First-principles data

- Sr2MgH6 (space group P-3m1), (10-10) surface, 14.1 Å film: GGA-PBEsol ionization energy 2.8 eV
- TiNbCN (110) (space group P4/mmm), 6.6 Å thick: GGA-PBEsol work function 3.5 eV